## AlN doped with phosphorus
HSE06 configuration-coordinate curves (equal parabolas), with PBE+U band edges corrected to HSE06 results
hole-capture barrier energy: 0.151 eV